DFT results

When Cd at a substitutional site in cubic diamond (C) (in its lowest form at each charge) is calculated with DD-r2SCAN, the (+/0) defect level above the top of the valence band is 1.80 eV, the pressure derivative of the (+1/0) level position above the valence-band maximum is 2 meV/GPa and the pressure coefficient of the depth of the (+1/0) charge transition level below the conduction band edge is 4 meV/GPa.
We ran DD-RSH-CAM on the Si interstitial in α-Al2O3 (remark: a lower state may be missing; the host's gap may be too wide; this method missed its lab check) and found that its (2+/0) defect level above the top of the valence band is 7.26 eV, its (2+/0) defect level below the bottom of the conduction band is 2.72 eV, its (0/2−) defect level above the top of the valence band is 8.45 eV, its (0/2−) defect level below the bottom of the conduction band is 1.53 eV, its (2−/4−) defect level above the top of the valence band is 8.81 eV and its (2−/4−) defect level below the bottom of the conduction band is 1.17 eV.
We ran r2SCAN with HSE06 band edges on a Ca atom occupying a Si lattice site in 4H-SiC (on the 2a site with 4 C neighbours at a mean 1.88 Å) (remark: the host's gap may be too narrow) and found that its (+/0) defect level above the top of the valence band is 0.77 eV, its (+/0) defect level below the bottom of the conduction band is 2.37 eV, its (0/−) defect level above the top of the valence band is 1.28 eV, its (0/−) defect level below the bottom of the conduction band is 1.86 eV, its (−/2−) defect level above the top of the valence band is 1.74 eV and its (−/2−) defect level below the bottom of the conduction band is 1.40 eV.
When the Al-B pair (Al(Si)–B(Si)) in diamond cubic Si in Fd-3m (in its lowest form at each charge) is calculated with HSE (remark: the pair may not be bound), the (−/2−) defect level above the top of the valence band is 0.46 eV, the pressure derivative of the (-1/-2) level position above the valence-band maximum is -7 meV/GPa and the pressure coefficient of the depth of the (-1/-2) charge transition level below the conduction band edge is -11 meV/GPa.
We ran HISS on an Ag atom occupying a Ga lattice site in wurtzite GaN (net spin 1 μB at charge -1 and 0 μB at charge -2, in a metastable form at charge -1) (remark: this method missed its lab check) and found that its (−/2−) defect level above the top of the valence band is 2.12 eV and its (−/2−) defect level below the bottom of the conduction band is 1.93 eV.
When the As interstitial in wurtzite ZnO in P6_3mc is calculated with HSE (remark: a lower state may be missing; the host's gap may be too narrow; this method missed its lab check), the (3+/+) defect level above the top of the valence band is 1.96 eV, the (3+/+) defect level below the bottom of the conduction band is 0.58 eV, the (+/0) defect level above the top of the valence band is 2.14 eV and the (+/0) defect level below the bottom of the conduction band is 0.40 eV.
When a La atom occupying an Al lattice site in Al7InN8 in Cm (an ordered alloy, on the 2a site with 4 N neighbours at a mean 1.91 Å) is calculated with r2SCAN with HSE06 band edges (remark: less sure for a partly filled d or f shell; the host's gap may be too narrow), the (+/0) defect level above the top of the valence band is 0.66 eV and the (+/0) defect level below the bottom of the conduction band is 3.87 eV.
We ran DD-r2SCAN on a vacancy of O in hexagonal La2O3 in P-3m1 (on the O site with 4 La neighbours at a mean 2.39 Å, net spin 1 μB at charge -1 and 2 μB at charge -2, in a metastable form at charge -1) (remark: one charge is never the lowest (negative U); the spin is unsure) and found that its (−/2−) defect level above the top of the valence band is 5.25 eV and its (−/2−) defect level below the bottom of the conduction band is 0.78 eV.